First-principles data

Compound & Space group & Method & Computed minimum direct band gap [eV] \\
\hline
SiBCNH3Cl5 & P21/m & HSE & 6.53 \\